Simulation summary

1. amorphous InGaZnO4 generated with a cooling rate of 3 K/ps, Zn atom (bonded to 4 O; 2.74 Å from the defect) at an O vacancy holding two H (charge 0; as two H on metals; the missing O was bonded to 3 Ga; nearest metals Ga at 1.6 Å, Ga at 2.1 Å, Ga at 2.8 Å, Ga at 2.9 Å and Zn at 3.3 Å): r²SCAN (remark: not checked against measurements; a learned potential made the glass; includes a lasting rearrangement of the glass; with the core hole its sign may differ) initial-state Zn 1s binding-energy shift (relative to its element's mean in the defect-free film) -0.20 eV, initial-state Zn 1s binding-energy shift (relative to the same atom without the defect) -0.02 eV